At the hybrid DFT (HSE06) level, HfVF6 (space group R-3) shows a calculated energy band gap of 4.0 eV.
At the DFT (r2SCAN) level, TiCrSi2 (space group P4/mmm) shows a calculated energy band gap of 0.0 eV.
According to evGW0, RbK2Na6Sb3 (space group P-3m1) has a calculated energy band gap of 2.1 eV.
At the DFT (r2SCAN) level, Sr2GeO4 (space group P2_1/c) shows a calculated energy band gap of 4.5 eV.
At the DFT (r2SCAN) level, RbV2F6 (space group Imma) shows a calculated energy band gap of 0.0 eV.
According to hybrid DFT (HSE06), α-Al2O3 (space group R-3c) has a calculated energy band gap of 8.1 eV. Measurements on it find a band gap of 9.0 eV (sapphire).
According to DFT (r2SCAN), CsAgF6 (space group R-3) has a calculated energy band gap of 2.1 eV.
According to r²SCAN+rVV10, Ru2P2S (space group Pnnm) has a calculated energy band gap of 0.0 eV.
According to r²SCAN+rVV10, AgC2Sb (space group P2_1/m) has a calculated energy band gap of 0.6 eV.
According to r²SCAN+rVV10, Pt2In2Te5 (space group P-3m1) has a calculated energy band gap of 0.0 eV.
At the r²SCAN+U+rVV10 level, Bi2VO4 (space group I4/mmm) shows a calculated energy band gap of 0.0 eV.
According to hybrid DFT (HSE06), wurtzite ZnSe has a calculated energy band gap of 2.4 eV. When it is measured, the band gap is 2.8 eV (wurtzite, 0 K, direct).
According to hybrid DFT (HSE06), BeReN3 (space group C2/m) has a calculated energy band gap of 1.4 eV.
According to r²SCAN+rVV10, Si3S7 (space group P1) has a calculated energy band gap of 2.1 eV.
At the DFT (r2SCAN) level, Lu2MoO5 (space group P-1) shows a calculated energy band gap of 0.4 eV.
At the r²SCAN+D4 level, BiSe3 (space group P-31m) shows a calculated energy band gap of 0.0 eV.
At the DFT (r2SCAN) level, Cs2PbZnO4 (space group I-4) shows a calculated energy band gap of 1.4 eV.
According to r²SCAN+rVV10, Al(NO3)2F (space group C2/c) has a calculated energy band gap of 4.7 eV.
At the hybrid DFT (HSE06) level, LiFeAlH6 (space group P312) shows a calculated energy band gap of 3.8 eV.
According to B3LYP, Ir2WO6 (space group P321) has a calculated energy band gap of 2.6 eV.
At the DFT (r2SCAN) level, W3Ge (space group Pm-3n) (without spin polarization) shows a calculated energy band gap of 0.0 eV.
According to DD-r²SCANH, AlVO4 (space group P2/c) has a calculated energy band gap of 3.0 eV.
At the hybrid DFT (HSE06) level, Mg2Zr5O12 (space group P-1) shows a calculated energy band gap of 5.7 eV.
According to HSEsol, spinel-type BeP2N4 has a calculated energy band gap of 5.1 eV.